Calculated properties

| crystal | symmetry | case | method | remark | result |
|---|---|---|---|---|---|
| zinc-blende SiC | - | gold replacing silicon (AuSi), net spin 2 μB at charge -1 and 1 μB at charge -2 | DFT-r2SCAN | the spin is unsure; one charge would lose its carrier to a band; the carrier changes its orbital on the way; such barriers missed their lab check, and real ones can be far lower | classical capture barrier from the configuration-coordinate curves (electron capture at charge -1) 0.12 eV; Marcus capture barrier (electron capture at charge -1) 0.12 eV |
| alpha-GaN | - | hydrogen-oxygen pair (H$_{\mathrm{i}}$–O$_{\mathrm{N}}$), net spin 1 μB at charge +1 and 0 μB at charge 0, in a metastable form at charge +1 | DFT-r2SCAN | one charge is never the lowest (negative U); the pair isn't bound at some charges; such barriers missed their lab check, and real ones can be far lower | classical capture barrier from the configuration-coordinate curves (electron capture at charge +1) 0.10 eV; Marcus capture barrier (electron capture at charge +1) 0.20 eV; classical capture barrier from the configuration-coordinate curves (hole capture at charge 0) 0.01 eV; Marcus capture barrier (hole capture at charge 0) 0.02 eV |
| ceria (CeO2) | Fm-3m | Sc on Ce's site, net spin 1 μB at charge 0 and 0 μB at charge -1 | DFT-r2SCAN | such barriers missed their lab check, and real ones can be far lower | classical capture barrier from the configuration-coordinate curves (electron capture at charge 0) 0.16 eV |
| w-AlN | - | carbon replacing aluminum (CAl), net spin 1 μB at charge +2 and 0 μB at charge +1 | HISS | one vibration describes it poorly; such barriers missed their lab check, and real ones can be far lower | classical capture barrier from the configuration-coordinate curves (hole capture at charge +1) 0.60 eV |
| β-Ga$_{2}$O$_{3}$ | C2/m, monoclinic | titanium replacing gallium (TiGa), on the Ga site with 6 O neighbours at a mean 2.00 Å, net spin 0 μB at charge +1 and 1 μB at charge 0 | DFT-r2SCAN | the host also self-traps holes; such barriers missed their lab check, and real ones can be far lower | classical capture barrier from the configuration-coordinate curves (hole capture at charge 0) 1.20 eV |
| baddeleyite-type HfO$_{2}$ | - | hydrogen-vacancy pair (H$_{\mathrm{i}}$–V$_{\mathrm{Hf}}$), net spin 0 μB at charge -1 and 1 μB at charge -2, in a metastable form at charge -2 | DFT-HSE06 | one charge is never the lowest (negative U); the carrier changes its orbital on the way; one vibration describes it poorly; from an extrapolated curve; such barriers missed their lab check, and real ones can be far lower | classical capture barrier from the configuration-coordinate curves (electron capture at charge -1) 0.05 eV; Marcus capture barrier (electron capture at charge -1) 0.00 eV |
| monoclinic ZrO$_{2}$ | - | platinum replacing zirconium (PtZr), net spin 0 μB at charge -2 and 1 μB at charge -3 | DFT-HSE06 | one charge is never the lowest (negative U); the host also self-traps holes; from an extrapolated curve; such barriers missed their lab check, and real ones can be far lower | classical capture barrier from the configuration-coordinate curves (hole capture at charge -3) 2.49 eV; Marcus capture barrier (hole capture at charge -3) 2.36 eV |
| monoclinic Ga1 In1 O4 Zn1 | P2/m, monoclinic | zinc-nitrogen pair (ZnGa–NO), with its cations ordered, on the O site with 1 Ga + 3 In neighbours at a mean 2.15 Å, net spin 1 μB at charge +3 and 2 μB at charge +2, in a metastable form at charge +2 | DFT-r2SCAN | it has rearranged away from the named sites; an unsure charge correction; such barriers missed their lab check, and real ones can be far lower | classical capture barrier from the configuration-coordinate curves (hole capture at charge +2) 0.18 eV |
| ordered Hf$_{0.5}$Zr$_{0.5}$O$_{2}$ | Pc, monoclinic | zirconium–oxygen divacancy (VZr–VO), on the O site with 2 Hf + 1 Zr neighbours at a mean 2.11 Å, net spin 1 μB at charge +1 and 0 μB at charge 0, in a metastable form at charge 0 | DFT-r2SCAN | such barriers missed their lab check, and real ones can be far lower | classical capture barrier from the configuration-coordinate curves (electron capture at charge +1) 1.02 eV |
| tetragonal GeO$_{2}$ | - | cobalt replacing germanium (CoGe), net spin 0 μB at charge -1 and 1 μB at charge -2, in a metastable form at charge -2 | DFT-r2SCAN | a lower electronic state was found; a real capture probably passes through an excited state; one charge would lose its carrier to a band; such barriers missed their lab check, and real ones can be far lower | classical capture barrier from the configuration-coordinate curves (electron capture at charge -1) 0.80 eV; classical capture barrier from the configuration-coordinate curves (hole capture at charge -2) 1.45 eV |
| tetragonal SrTiO3 | I4/mcm | Ag on Ti's site, net spin 2 μB at charge -1 and 1 μB at charge -2 | DD-r²SCAN | depends on the cell's size; may include a distortion of the host itself; from an extrapolated curve; such barriers missed their lab check, and real ones can be far lower | classical capture barrier from the configuration-coordinate curves (electron capture at charge -1) 0.23 eV |
| cubic In$_{2}$O$_{3}$ | - | vacancy-nitrogen pair (VIn–NO), on the In site with 6 O neighbours at a mean 2.19 Å, net spin 1 μB at charge +3 and 0 μB at charge +2 | DD-r²SCAN | it has rearranged away from the named sites; one charge is never the lowest (negative U); the same atoms are lower as another defect; such barriers missed their lab check, and real ones can be far lower | classical capture barrier from the configuration-coordinate curves (electron capture at charge +3) 0.52 eV; Marcus capture barrier (electron capture at charge +3) 0.56 eV |
| corundum (Al$_{2}$O$_{3}$) | - | vacancy-carbon pair (VO–CO), net spin 1 μB at charge -1 and 0 μB at charge -2, in a metastable form at charge -1 | DFT-r2SCAN | from an extrapolated curve; such barriers missed their lab check, and real ones can be far lower | classical capture barrier from the configuration-coordinate curves (hole capture at charge -2) 2.17 eV |
| zinc-blende GaAs | F-43m | vacancy of As next to interstitial H, net spin 0 μB at charge +2 and 1 μB at charge +1, in a metastable form at charge +1 | HISS | one charge is never the lowest (negative U); such barriers missed their lab check, and real ones can be far lower | classical capture barrier from the configuration-coordinate curves (hole capture at charge +1) 0.09 eV; Marcus capture barrier (hole capture at charge +1) 0.12 eV |
| low quartz (SiO$_{2}$) | - | hydrogen-vacancy pair (H$_{\mathrm{i}}$–V$_{\mathrm{O}}$), net spin 0 μB at charge +3 and 1 μB at charge +2 | DFT-HSE06 | one charge is never the lowest (negative U); the pair isn't bound at some charges; an unsure charge correction; the carrier changes its orbital on the way; such barriers missed their lab check, and real ones can be far lower | classical capture barrier from the configuration-coordinate curves (hole capture at charge +2) 0.28 eV; Marcus capture barrier (hole capture at charge +2) 0.11 eV |
| rutile (TiO$_{2}$) | - | manganese replacing titanium (MnTi), net spin 4 μB at charge -1 and 5 μB at charge -2 | DFT-r2SCAN | the carrier changes its orbital on the way; depends on the cell's size; the host also self-traps holes; from an extrapolated curve; such barriers missed their lab check, and real ones can be far lower | classical capture barrier from the configuration-coordinate curves (hole capture at charge -2) 0.25 eV; Marcus capture barrier (hole capture at charge -2) 0.29 eV |
| periclase (MgO) | - | zirconium replacing magnesium (ZrMg), net spin 1 μB at charge +1 and 2 μB at charge 0 | HISS | the carrier changes its orbital on the way; from an extrapolated curve; such barriers missed their lab check, and real ones can be far lower | classical capture barrier from the configuration-coordinate curves (electron capture at charge +1) 0.00 eV |
| Si-I | - | selenium-nitrogen pair (SeSi–NSi), net spin 0 μB at charge +1 and 1 μB at charge 0 | DFT-HSE06 | depends on the cell's size; such barriers missed their lab check, and real ones can be far lower | classical capture barrier from the configuration-coordinate curves (electron capture at charge +1) 0.07 eV; Marcus capture barrier (electron capture at charge +1) 0.04 eV |
| bixbyite Y$_{2}$O$_{3}$ | - | tin replacing yttrium (SnY), on the Y site with 6 O neighbours at a mean 2.28 Å, net spin 1 μB at charge 0 and 0 μB at charge -1 | DD-r²SCAN | one charge is never the lowest (negative U); the host also self-traps holes; such barriers missed their lab check, and real ones can be far lower | classical capture barrier from the configuration-coordinate curves (hole capture at charge -1) 1.90 eV; Marcus capture barrier (hole capture at charge -1) 1.40 eV |